Computed values

1. In-Zn-O in the amorphous phase (In:Zn at. ratio 1:3), O atom (neighbours Zn at 1.88 Å (which has 4 O), Zn at 1.94 Å (4 O), Zn at 1.97 Å (4 O), Zn at 1.99 Å (4 O)), defect-free, melt-quenched sample 6: HSE06 ΔSCF on r2SCAN geometries (remark: not checked against measurements; a learned potential made the glass) ΔBE(O 1s) relative to the O mean in the defect-free film 0.38 eV
2. a-Al$_2$O$_3$ on a-InGaZn$_4$O$_7$, O atom (bonded to 3 Zn at 1.96 to 2.04 Å and 1 In at 2.14 Å; 2.9 Å from the defect's centre; 2.8 Å into the amorphous InGaZn4O7 from the interface) at an O vacancy with added N (charge 0; spin moment 1 μB; 2.2 Å into the amorphous InGaZn4O7 from the interface) in a stack: PBEsol ΔSCF on HSE06 geometries (remark: atoms' shifts narrowly missed their lab check; one small model of the interface; the mean of any spin-split line) O 1s core-electron binding energy shift (ΔCEBE), zeroed at the interior average of the amorphous InGaZn$_4$O$_7$ film without the defect -0.43 eV
3. silicon (100) surface in the 2×1 reconstruction with one fluorine atom bonded to each dimer atom, O atom (in C2H5O; bonded to C, and to Si of the surface) of reacted Si(OEt)4 (split into C6H15FO3Si (with F from the slab, with no bond to the surface) and C2H5O (on Si)), 0.85 nm⁻² coverage: r2SCAN ΔSCF on r2SCAN+rVV10 geometries (remark: not checked against measurements; other products may be lower) O 1s core-level shift (CLS) referenced to O bonded to C and Si in gas-phase tetraethoxysilane -0.26 eV, initial-state part of the O 1s shift (relative to O bonded to C and Si in gaseous Si(OEt)4) 1.81 eV, final-state (screening) part of the O 1s shift (relative to O bonded to C and Si in gaseous Si(OEt)4) -2.07 eV
4. hydroxyl-covered hexagonal La$_2$O$_3$(0001) bearing 10.0 OH groups per square nanometer, O atom (in C7H12HfNO; bonded to H and Hf, and to La of the surface; accepting an H bond from O) of the adsorbed product of the step O-Hf(C5H5)(NMe2)2* + H2O → O-Hf(C5H5)(NMe2)(OH)* + HNMe2 (earlier: HfCp(NMe2)3 binds at O-H and loses NMe2 as HNMe2), 0.83 nm⁻² coverage: HSE06 ΔSCF on r2SCAN+rVV10 geometries (remark: its lab check passed, but had no case like this; one of several forms of this termination; the surface is metastable, as it has a lower form; the substrate's O line converged slowly; the product may have lower forms; a little less sure, as it converged slowly) O 1s BE shift from the substrate signal 2.99 eV
5. amorphous phase of In-Ga-Zn-O with 2:1:3 cation stoichiometry, O atom (neighbours Ga at 1.88 Å (which has 4 O), Zn at 2.00 Å (4 O), In at 2.14 Å (5 O), In at 2.38 Å (6 O)), defect-free, melt-quenched sample 7: HSE06 ΔSCF on r2SCAN geometries (remark: not checked against measurements; a learned potential made the glass) ΔBE(O 1s) relative to the O mean in the defect-free film 0.32 eV
6. TiN(001)/m-ZrO$_2$(010)/TiN(001) stack with 5.5 extra O atoms per nm², O atom (bonded to 2 Zr at 1.91 to 2.05 Å with an angle of 139°; 1.6 Å from the defect's centre; 2.6 Å into the monoclinic ZrO2(010) from the electrode's outer plane) at an O vacancy (4.2 Å into the monoclinic ZrO2(010) from the electrode's outer plane) in a stack: LAK ΔSCF on r2SCAN geometries (remark: atoms' shifts narrowly missed their lab check; one small model of the interface; the shift's zero is unsure by a few tenths of an eV) oxygen 1s core-electron binding energy relative to its average between 3 and 5.5 Å from the metal in defect-free monoclinic ZrO$_2$(010) 0.22 eV
7. bare Ru(0001), O atom (bonded to C) of intact adsorbed COS, coverage 0.99 per nm²: RPBE ΔSCF on r2SCAN+rVV10 geometries (remark: not checked against measurements; at best metastable, as a reacted form is lower) BE(O 1s) + Φ(adsorbate-free surface) − BE(O 1s, O bonded to C in COS gas) -2.73 eV
8. amorphous phase of In-Ga-Zn-O with 2:1:1 cation stoichiometry, O atom (neighbours Ga at 1.83 Å (which has 4 O), In at 2.09 Å (5 O), In at 2.18 Å (6 O); 2.47 Å from the defect) at an O vacancy with one H 2.6 Å away (charge -1; as H on metal; the missing O was bonded to 3 In; the metals nearest to the vacant site are In at 1.7 Å, In at 1.8 Å, In at 2.3 Å, In at 3.1 Å and Ga at 3.4 Å): LAK ΔSCF on r2SCAN geometries (remark: not checked against measurements; a learned potential made the glass; it may ionize in a larger cell; metals trap two of the electrons, and in HSE06 such forms are almost never as stable as charge +1; without the cell's charged background, about 0.2 eV higher per unit of positive charge) ΔBE(O 1s) relative to the O mean in the defect-free film -0.49 eV
9. m-ZrO$_2$, nearest-neighbor Mg$_\text{Zr}$–N$_\text{O}$ pair, charge +3, on the O site with 3 Zr at 2.05 to 2.16 Å, atom: O with 1 N at 1.28 Å, 1 Mg at 2.24 Å and 2 Zr at 2.44 to 2.59 Å, 1.3 Å from the defect: HSE06 ΔSCF on r2SCAN geometries (remark: such values missed their lab check) O 1s binding energy shift with respect to the corresponding site in the pristine bulk 4.90 eV, O 1s XPS chemical shift vs. the mean of all oxygen sites in the defect-free crystal 4.65 eV
10. reduced-density amorphous InGaZnO$_4$ (ρ = 5.24 g cm⁻³), O atom (of those within 4 Å) whose 1s level changes most at an O vacancy holding two H (charge 0): r2SCAN ΔSCF (remark: not checked against measurements; a learned potential made the glass; some sites include a lasting rearrangement of the glass) ΔE$_B$(O 1s) relative to the O average in the defect-free film (mean of 9 sites) 0.10 eV, O 1s binding energy minus its mean over O atoms in the defect-free film, lowest of 9 sites -0.90 eV, O 1s binding energy minus its mean over O atoms in the defect-free film, highest of 9 sites 0.82 eV, 1σ width of the O 1s core-level shift (CLS) distribution for 9 sites 0.50 eV
11. a-ZrO$_2$ on a-Al$_2$O$_3$, O atom (bonded to 3 Al at 1.74 to 1.85 Å; 2.4 Å from the defect's centre; 3.0 Å into the amorphous Al2O3 from the interface) at an O vacancy (charge 0; 2.0 Å into the amorphous Al2O3 from the interface) in a stack: HSE06 ΔSCF (remark: atoms' shifts narrowly missed their lab check; one small model of the interface) O 1s core-level shift relative to the same atom in the defect-free structure 0.27 eV
12. Si$_{0.75}$Ge$_{0.25}$(001) channel strained to Si with HfO$_2$/SiO$_2$ as gate dielectric, O atom (bonded to 2 Si at 1.65 to 1.66 Å with an angle of 144°; 3.3 Å from the defect's centre; 2.8 Å into the amorphous SiO2 from the SiO2/HfO2 interface nearest the channel's lower face) at a Si dangling bond (backed by two Ge and one Si) with added S (charge -1; 0.2 Å into the Si0.75Ge0.25 from the Si0.75Ge0.25/SiO2 interface at the channel's lower face) in a stack: r2SCAN ΔSCF on HSE06 geometries (remark: atoms' shifts narrowly missed their lab check; one small model of the interface; the alloy is an ordered stand-in) O 1s XPS peak shift on the binding-energy scale, measured from the mean position inside the defect-free amorphous SiO$_2$ covering the top of the channel -0.04 eV
13. Ga-Zn-O in the amorphous phase (Ga:Zn at. ratio 5:1), O atom (neighbours Ga at 1.84 Å (which has 4 O), Ga at 1.89 Å (5 O), Zn at 2.02 Å (5 O)), defect-free, melt-quenched sample 8: r2SCAN ΔSCF (remark: not checked against measurements; a learned potential made the glass) ΔBE(O 1s) relative to the O mean in the defect-free film -0.14 eV
14. Pt(111)/a-HfO$_2$/Pt(111), O atom (bonded to 3 Hf at 2.00 to 2.15 Å; 2.8 Å from the defect's centre; 3.1 Å into the amorphous HfO2 from the electrode's outer plane) at interstitial N (0.9 Å outside the electrode's outer plane) in a stack: LAK ΔSCF on r2SCAN geometries (remark: atoms' shifts narrowly missed their lab check; one small model of the interface; the stack has a lower, rebuilt form) O 1s core-level shift relative to the same atom in the defect-free structure -0.02 eV
15. m-HfO$_2$(001) on a-SiO$_2$, O atom (bonded to 2 Si at 1.58 to 1.69 Å with an angle of 123°; 2.4 Å from the defect's centre; 6.1 Å into the amorphous SiO2 from the interface) at an O vacancy (charge +2; 4.9 Å into the amorphous SiO2 from the interface) in a stack: HSE06 ΔSCF (remark: atoms' shifts narrowly missed their lab check; one small model of the interface; includes this model's interface dipole) O 1s core-electron binding energy (CEBE) minus its mean inside the monoclinic HfO$_2$ without the defect 4.72 eV
16. β-Ga$_2$O$_3$($\bar{2}$01) capped with amorphous Al$_2$O$_3$, O atom (bonded to 3 Al at 1.75 to 1.99 Å; 2.7 Å from the defect's centre; 1.3 Å into the amorphous Al2O3 from the interface) at an O vacancy with added H (charge +1; 0.9 Å into the amorphous Al2O3 from the interface) in a stack: PBEsol ΔSCF on HSE06 geometries (remark: atoms' shifts narrowly missed their lab check; one small model of the interface; the glass has partly ordered) O 1s core-level shift relative to the same atom in the defect-free structure 0.50 eV, initial-state component of the O 1s CLS vs. the same atom in the defect-free cell 0.51 eV, final-state component of the O 1s CLS vs. the same atom in the defect-free cell -0.01 eV
17. amorphous phase of In-Ga-Zn-O with 5:1:6 cation stoichiometry, hydroxyl's O at interstitial H (charge -1; with two electrons trapped on metals): HSE06 ΔSCF on r2SCAN geometries (remark: a learned potential made the glass; without the cell's charged background, about 0.2 eV higher per unit of positive charge; most sites may ionize in a larger cell; some sites aren't minima in HSE06; most sites include a lasting rearrangement of the glass; most sites are probably less stable than at charge +1) ΔE$_B$(O 1s) relative to the O average in the defect-free film (mean of 31 sites) 1.07 eV, O 1s binding energy minus its mean over O atoms in the defect-free film, lowest of 31 sites -0.04 eV, O 1s binding energy minus its mean over O atoms in the defect-free film, highest of 31 sites 2.45 eV, ΔE$_B$(O 1s) averaged over the 6 sites with a first coordination shell of 2 In and 1 Zn, measured from the mean O value in the film without defects 1.25 eV, site-averaged O 1s CLS in 1 In + 1 Ga + 1 Zn coordination (4 sites, site BE minus mean O BE in the defect-free film) 1.44 eV, ΔE$_B$(O 1s) averaged over the 8 sites with a first coordination shell of 1 In and 1 Zn, measured from the mean O value in the film without defects 0.58 eV
18. clean W(110), O atom (bonded to C and Si) of intact adsorbed Si(OEt)4, 0.88 nm⁻² coverage: RPBE ΔSCF on r2SCAN+rVV10 geometries (remark: not checked against measurements; partly dissociated, with a bond stretched by over 18%; at best metastable, as a reacted form is lower; the hole is probably overscreened in this small cell) core-level O 1s binding-energy shift (relative to O bonded to C and Si in gaseous Si(OEt)4, after adding the adsorbate-free surface's work function) -0.52 eV
19. amorphous In-Ga oxide (In:Ga = 1:1), O atom (neighbours Ga at 1.83 Å (which has 4 O), Ga at 2.01 Å (6 O), In at 2.11 Å (5 O)), defect-free, quenched sample 5: HSE06 ΔSCF on r2SCAN geometries (remark: not checked against measurements; a learned potential made the glass) ΔBE(O 1s) relative to the O mean in the defect-free film -0.21 eV
20. h-BN, nearest-neighbor Al$_\text{B}$–O$_\text{N}$ pair, at the measured lattice, charge -1, atom: O with 2 B at 1.43 Å and 1 Al at 1.91 Å, part of the defect: PBEsol ΔSCF on r2SCAN geometries (remark: such values missed their lab check) ΔE$_B$(O 1s) relative to O_N (q = +1) -3.58 eV
21. hydroxylated (010) face of beta-Ga$_2$O$_3$ bearing 5.8 terminal and 5.8 bridging OH groups per square nanometer, O atom (in HOZn; bonded to H and Zn, and to Ga of the surface; accepting an H bond from O) of the adsorbed product of the step O-ZnEt* + H2O → O-Zn(OH)* + C2H6 (earlier: ZnEt2 binds at O-H and loses Et as C2H6), 0.73 nm⁻² coverage: HSE06 ΔSCF on r2SCAN+rVV10 geometries (remark: not checked against measurements; the product may have lower forms) shift in O 1s core ionisation energy relative to oxygen attached to 2 H in H$_2$O gas -2.57 eV
22. In-Zn-O in the amorphous phase (In:Zn at. ratio 2:1), O atom (neighbours Zn at 1.99 Å (which has 4 O), In at 2.09 Å (5 O), In at 2.14 Å (5 O), In at 2.21 Å (6 O)), defect-free, melt-quenched sample 6: HSE06 ΔSCF on r2SCAN geometries (remark: not checked against measurements; a learned potential made the glass) ΔBE(O 1s) relative to the O mean in the defect-free film 0.09 eV
23. SiO$_2$/GaN system (polar GaN orientations), O atom (bonded to 3 Ga at 1.91 to 1.95 Å; 0.3 Å from the defect's centre; 1.4 Å into the GaN from the interface at the Ga face (0001) of GaN) at an N vacancy (charge -1; 1.3 Å into the GaN from the interface at the Ga face (0001) of GaN) in a stack: PBEsol ΔSCF on HSE06 geometries (remark: atoms' shifts narrowly missed their lab check; one small model of the interface; atoms move off their sites; includes this model's interface dipole) O 1s core-electron binding energy shift (ΔCEBE), zeroed at the interior average of the amorphous SiO$_2$ film without the defect -1.03 eV, initial-state O 1s CLS vs. the mean line of the defect-free a-SiO$_2$ interior 0.89 eV, screening contribution to the O 1s binding-energy shift with respect to the average inside the a-SiO$_2$ without the defect -1.92 eV
24. clean Cu(100), O atom (bonded to H, and to 4 Cu of the surface) of intact adsorbed OH, 0.99 nm⁻² coverage: PBEsol ΔSCF on r2SCAN+rVV10 geometries (remark: not checked against measurements) E$_B$(O 1s) + Φ(adsorbate-free surface) − E$_B$(O 1s of O bonded to 2 H in gas-phase H$_2$O) -3.71 eV
25. nitrided SiO2 on the polar faces of 4H-SiC, O atom (bonded to 1 H at 1.02 Å and 1 Si at 1.58 Å with an angle of 109°; bonded to the added H; 1.3 Å into the amorphous SiO2 from the interface at the C face (000-1) of 4H-SiC) at interstitial H (charge -1; 0.5 Å into the amorphous SiO2 from the interface at the C face (000-1) of 4H-SiC) in a stack: r2SCAN ΔSCF on HSE06 geometries (remark: atoms' shifts narrowly missed their lab check; one small model of the interface; its carriers may lie in a trap of the stack's own; the H stays a proton, with its electrons on the stack's own atoms) O 1s core-electron binding energy shift (ΔCEBE), zeroed at the interior average of the amorphous SiO$_2$ film without the defect -2.38 eV
26. hydroxylated α-cristobalite SiO$_2$(101) (single silanols, 4.9 OH/nm²), O atom (in C9H17N2O3Zr; bonded to H and O; donating an H bond to O) of the adsorbed product of the step O-Zr(C5H5)(NMe2)2* + O3 → O-Zr(C5H5)(NMe2)(NMeCH2-OOOH)* (earlier: ZrCp(NMe2)3 binds at O-H and loses NMe2 as HNMe2), 0.61 nm⁻² coverage: r2SCAN ΔSCF on r2SCAN+rVV10 geometries (remark: not checked against measurements; the product may have lower forms; less sure, as electrons probably drifted into a level that the hole pulls down) O 1s core-level shift (CLS) from O bonded to O in the free O$_3$ molecule -2.69 eV, core-hole relaxation part of ΔE$_B$(O 1s) w.r.t. O bound to a neighbouring O in gas-phase O$_3$ -1.47 eV
27. amorphous phase of In-Ga-Zn-O with 3:2:1 cation stoichiometry, O atom (neighbours Ga at 1.93 Å (which has 4 O), In at 2.18 Å (6 O), In at 2.26 Å (4 O), In at 2.27 Å (6 O); 2.56 Å from the defect) at an O vacancy (charge 0; the missing O was bonded to 2 In and 1 Ga; nearest metals In at 1.5 Å, In at 1.8 Å, Ga at 2.2 Å, In at 3.6 Å and Ga at 3.7 Å): HSE06 ΔSCF on r2SCAN geometries (remark: not checked against measurements; a learned potential made the glass; the structure isn't a minimum in HSE06) ΔBE(O 1s) relative to the O mean in the defect-free film -0.25 eV
28. Ga-Zn-O in the amorphous phase (Ga:Zn at. ratio 1:2), O atom (neighbours Ga at 1.93 Å (which has 3 O), Zn at 1.94 Å (4 O), Zn at 1.99 Å (4 O), Zn at 2.04 Å (3 O); 2.41 Å from the defect) at an O vacancy holding two H (charge 0; as two H on metals; the missing O was bonded to 1 Ga and 3 Zn; nearest metals Ga at 1.7 Å, Zn at 2.2 Å, Zn at 2.4 Å, Zn at 2.5 Å and Zn at 3.3 Å): r2SCAN ΔSCF (remark: not checked against measurements; a learned potential made the glass; includes a lasting rearrangement of the glass) ΔBE(O 1s) relative to the O mean in the defect-free film 0.25 eV
29. In-Ga-O in the amorphous phase (In:Ga at. ratio 1:5), O atom (neighbours Ga at 1.83 Å (which has 4 O), Ga at 1.84 Å (5 O), Ga at 2.02 Å (5 O)), defect-free, melt-quenched sample 4: LAK ΔSCF on r2SCAN geometries (remark: not checked against measurements; a learned potential made the glass) ΔBE(O 1s) relative to the O mean in the defect-free film -0.01 eV
30. amorphous phase of In-Ga-Zn-O with 1:3:2 cation stoichiometry, O atom (of those within 4 Å) whose 1s level changes most at an O vacancy (charge +2): LAK ΔSCF on r2SCAN geometries (remark: not checked against measurements; a learned potential made the glass; without the cell's charged background, about 0.2 eV higher per unit of positive charge; some sites include a lasting rearrangement of the glass) ΔE$_B$(O 1s) relative to the O average in the defect-free film (mean of 33 sites) 0.36 eV, O 1s binding energy minus its mean over O atoms in the defect-free film, lowest of 33 sites -0.68 eV, O 1s binding energy minus its mean over O atoms in the defect-free film, highest of 33 sites 0.97 eV, ΔE$_B$(O 1s) averaged over the 5 sites with a first coordination shell of 1 In and 2 Ga, measured from the mean O value in the film without defects 0.48 eV
31. Ga-Zn-O in the amorphous phase (Ga:Zn at. ratio 2:1), O atom (neighbours Ga at 1.93 Å (which has 4 O), Ga at 2.01 Å (4 O), Zn at 2.10 Å (4 O), Zn at 2.12 Å (4 O); 2.54 Å from the defect) at an O vacancy (charge +2; the missing O was bonded to 2 Ga and 1 Zn; nearest metals Ga at 2.0 Å, Ga at 2.4 Å, Zn at 2.9 Å, Ga at 3.0 Å and Zn at 3.7 Å): HSE06 ΔSCF on r2SCAN geometries (remark: not checked against measurements; a learned potential made the glass; includes a lasting rearrangement of the glass; without the cell's charged background, about 0.2 eV higher per unit of positive charge) ΔBE(O 1s) relative to the O mean in the defect-free film 1.17 eV
32. amorphous In-Ga-Zn oxide (In:Ga:Zn = 1:4:1), O atom (neighbours Ga at 1.89 Å (which has 4 O), Ga at 1.96 Å (4 O), Ga at 1.98 Å (4 O), Zn at 2.19 Å (4 O); 3.83 Å from the defect) at an O vacancy (charge +2; the missing O was bonded to 3 Ga; nearest metals Ga at 2.4 Å, Ga at 2.8 Å, Ga at 2.9 Å, Ga at 3.2 Å and Ga at 3.3 Å): LAK ΔSCF on r2SCAN geometries (remark: not checked against measurements; a learned potential made the glass; includes a lasting rearrangement of the glass; without the cell's charged background, about 0.2 eV higher per unit of positive charge) ΔBE(O 1s) relative to the O mean in the defect-free film 1.26 eV